Computed values

With vdW-DF-C09, we obtain for Cr substituting for Al in NiAl2O4 (I41/amd) (1 in 8) (remark: doubtful: it includes the strain energy of another functional's geometry) a substitution energy of 2.9 eV. With PBEsol, we obtain for a zinc substitutional on gallium (site 2 of 3) in Ca2Pd3AuGa4 (No. 21) (1/12 substitution) a substitution energy of 0.4 eV. Calculations on substitutional beryllium in α-Co (No. 194) (1/36 substitution) with MACE-MPA-0 (machine-learned potential) yield a substitution energy of -0.1 eV. Calculations on a rhodium substitutional on silver in L12 Pt3Ag (1/8 substitution) with PET-MAD-S 1.6 (machine-learned potential) yield a substitution energy of -0.3 eV. Calculations on a sodium substitutional on lithium in LiInP2O7 (No. 4) (1/6 substitution) with MACE-MPA-0 (machine-learned potential) yield a substitution energy of 0.3 eV. Calculations on Zn substituting for Al in GaAlPAs (Pmm2) (1 in 8) with vdW-DF (remark: doubtful: it includes the strain energy of another functional's geometry) yield a substitution energy of 1.4 eV. With optPBE-vdW, we obtain for a carbon substitutional on nitrogen in SrCa2ZnN (No. 47) (1/6 substitution) (remark: doubtful: it includes the strain energy of another functional's geometry) a substitution energy of 3.2 eV. With r²SCAN+rVV10+SOC, we obtain for Au substituting for Cu (next to 2 Ag, 6 Cu and 4 Pd) in Pd2AgCu5 (I4/mmm) (1 in 20) (remark: doubtful: it includes the strain energy of another functional's geometry) a substitution energy of 0.0 eV. With r2SCAN, we obtain for a potassium substitutional on strontium in Ba2SrTaO6 (No. 14) (1/4 substitution) a substitution energy of 5.3 eV. Calculations on a rhenium substitutional on tantalum in M'-GdTaO4 (1/4 substitution) with r2SCAN (remark: doubtful: it includes the strain energy of another functional's geometry) yield a substitution energy of 6.2 eV. With SevenNet-l3i5 (machine-learned potential), we obtain for Sn substituting for Bi (8-fold site) in BaCaZnBi2 (Cmc21) (1 in 12) a substitution energy of 0.4 eV. Calculations on Al substituting for Ga (site 1 of 3) in Sr2Ir3PtGa4 (P-4m2) (1 in 16) with r2SCAN yield a substitution energy of -0.4 eV.